| crystal | space group | functional | result |
|---|---|---|---|
| ordered Mg₀.₅Zn₀.₅O | I-42d, no. 122 | DFT-r2SCAN | elastic stiffness constant C11 163 GPa; elastic stiffness constant C12 123 GPa; elastic stiffness constant C13 123 GPa; elastic stiffness constant C33 169 GPa; elastic stiffness constant C44 75.8 GPa; elastic stiffness constant C66 75.5 GPa |
| Ca2ZnO3 | Cmc21 | DFT-r2SCAN | elastic stiffness constant C11 147 GPa; elastic stiffness constant C12 116 GPa; elastic stiffness constant C13 63.1 GPa; elastic stiffness constant C22 151 GPa; elastic stiffness constant C23 68.8 GPa; elastic stiffness constant C33 136 GPa |
| scandium niobate | Pnc2, no. 30 | DFT-r2SCAN | elastic stiffness constant C44 65.2 GPa; elastic stiffness constant C55 59.8 GPa; elastic stiffness constant C66 100 GPa |
| Y₂Be₂GeO₇ | P-42₁m, no. 113 | DFT-r2SCAN | elastic stiffness constant C11 293 GPa; elastic stiffness constant C12 127 GPa; elastic stiffness constant C13 91.5 GPa; elastic stiffness constant C33 289 GPa; elastic stiffness constant C44 76.6 GPa; elastic stiffness constant C66 105 GPa |
| γ-SeO2 | Pmc21 | r2SCAN+rVV10 and r2SCAN | elastic stiffness constant C11 146 GPa; elastic stiffness constant C12 13.8 GPa; elastic stiffness constant C13 8.8 GPa; elastic stiffness constant C22 54.8 GPa; elastic stiffness constant C23 22.6 GPa; elastic stiffness constant C33 31.0 GPa |
| iodyl fluoride | P2₁2₁2₁, no. 19 | r2SCAN+rVV10 and r2SCAN | elastic stiffness constant C11 38.7 GPa; elastic stiffness constant C12 26.3 GPa; elastic stiffness constant C13 10.6 GPa; elastic stiffness constant C22 59.9 GPa; elastic stiffness constant C23 15.7 GPa; elastic stiffness constant C33 59.0 GPa |
| Ca₂BiNbO₆ | Cmc2₁, no. 36 | DFT-r2SCAN | elastic stiffness constant C44 27.7 GPa; elastic stiffness constant C55 27.0 GPa; elastic stiffness constant C66 9.4 GPa |
| LaV3O9 | C2221 | DFT-r2SCAN | elastic stiffness constant C11 117 GPa; elastic stiffness constant C12 41.9 GPa; elastic stiffness constant C13 12.7 GPa; elastic stiffness constant C22 75.7 GPa; elastic stiffness constant C23 3.1 GPa; elastic stiffness constant C33 69.7 GPa |
| Cu₂ZnSiTe₃S | Cm, no. 8 | DFT-r2SCAN | elastic stiffness constant C46 -1.2 GPa |
| LiInSe2 | Pna21 | r2SCAN+rVV10 and r2SCAN | elastic stiffness constant C11 58.0 GPa; elastic stiffness constant C12 28.4 GPa; elastic stiffness constant C13 22.6 GPa; elastic stiffness constant C22 50.5 GPa; elastic stiffness constant C23 21.8 GPa; elastic stiffness constant C33 64.9 GPa |
| Ag₂SiTe₂Se | Cmc2₁, no. 36 | r2SCAN+rVV10 and r2SCAN | elastic stiffness constant C44 10.4 GPa; elastic stiffness constant C55 14.0 GPa; elastic stiffness constant C66 13.0 GPa |
| Mg₃Al₁₄O₂₄ | Cm, no. 8 | DFT-r2SCAN | elastic stiffness constant C46 -31.0 GPa |
| Ba₂Ca₂SbAsO | I4mm, no. 107 | r2SCAN+rVV10 and r2SCAN | elastic stiffness constant C11 95.4 GPa; elastic stiffness constant C12 34.5 GPa; elastic stiffness constant C13 22.7 GPa; elastic stiffness constant C33 82.6 GPa; elastic stiffness constant C44 22.8 GPa; elastic stiffness constant C66 54.9 GPa |
| CdAsP | I2₁2₁2₁, no. 24 | DFT-r2SCAN | elastic stiffness constant C44 37.8 GPa; elastic stiffness constant C55 40.4 GPa; elastic stiffness constant C66 33.2 GPa |
| lithium disilicate | Ccc2, no. 37 | DFT-r2SCAN | elastic stiffness constant C11 127 GPa; elastic stiffness constant C12 67.9 GPa; elastic stiffness constant C13 40.0 GPa; elastic stiffness constant C22 179 GPa; elastic stiffness constant C23 41.3 GPa; elastic stiffness constant C33 150 GPa |
| Ca₅(BO₃)₃F | Cm, no. 8 | DFT-r2SCAN | elastic stiffness constant C11 161 GPa; elastic stiffness constant C12 66.5 GPa; elastic stiffness constant C13 76.5 GPa; elastic stiffness constant C22 163 GPa; elastic stiffness constant C23 56.1 GPa; elastic stiffness constant C33 148 GPa |
| Fe-1212 (Sr₂YCu₂FeO₇) | Ima2, no. 46 | r2SCAN+U and HSE06 | elastic stiffness constant C11 190 GPa; elastic stiffness constant C12 76.1 GPa; elastic stiffness constant C13 70.8 GPa; elastic stiffness constant C22 236 GPa; elastic stiffness constant C23 85.4 GPa; elastic stiffness constant C33 260 GPa |
| Ca(VO)₂(PO₄)₂ | Fdd2, no. 43 | r2SCAN+U and HSE06 | elastic stiffness constant C44 69.1 GPa; elastic stiffness constant C55 99.4 GPa; elastic stiffness constant C66 79.5 GPa |
| wurtzite lithium chloride | - | DFT-r2SCAN | elastic stiffness constant C11 38.9 GPa; elastic stiffness constant C12 21.5 GPa; elastic stiffness constant C13 19.2 GPa; elastic stiffness constant C33 39.3 GPa; elastic stiffness constant C44 9.2 GPa |
| V₄SiSe₄S₄ | F-43m, no. 216 | r2SCAN+U and PBEsol+U | elastic stiffness constant C46 0.1 GPa |
| Sc₂AlMoO₆ | R3, no. 146 | r2SCAN+U and HSE06 | elastic stiffness constant C15 -21.8 GPa |
| CaAlSiN3 | P21 | DFT-r2SCAN | elastic stiffness constant C11 313 GPa; elastic stiffness constant C12 107 GPa; elastic stiffness constant C13 128 GPa; elastic stiffness constant C22 355 GPa; elastic stiffness constant C23 76.2 GPa; elastic stiffness constant C33 352 GPa |
| Ba₂YGaS₅ | Cmc2₁, no. 36 | r2SCAN+rVV10 and r2SCAN | elastic stiffness constant C44 18.3 GPa; elastic stiffness constant C55 39.9 GPa; elastic stiffness constant C66 31.1 GPa |
| Cu₂MgSiTeSe₃ | Cm, no. 8 | DFT-r2SCAN | elastic stiffness constant C44 34.5 GPa; elastic stiffness constant C55 34.5 GPa; elastic stiffness constant C66 15.9 GPa; elastic stiffness constant C15 1.3 GPa; elastic stiffness constant C25 -0.4 GPa; elastic stiffness constant C35 1.2 GPa |